We ran r2SCAN ΔSCF on r2SCAN+rVV10 geometries on a surface W atom (bonded to 10 W, and to C of the adsorbate; level with the adsorbate-free surface's top heavy atom; one of 3 alike) beside reacted tricarbonyl(2,3-dimethylbutadiene)ruthenium (split into C8H10O2Ru (on W) and CO (on W)) on W(110) (clean surface) (coverage 0.88 per nm²) (remark: its lab check passed, but had no case like this; other products may be lower) and found that its W 4f7/2 BE (vs. EF, one-point calibration to experiment) is 31.09 eV, its EB(W 4f7/2) − EB(substrate W 4f7/2) is -0.30 eV, its initial-state part of BE(W 4f7/2) − BE(substrate W 4f7/2) is -0.14 eV and its final-state component of the W 4f7/2 CLS (referenced to the substrate line) is -0.16 eV.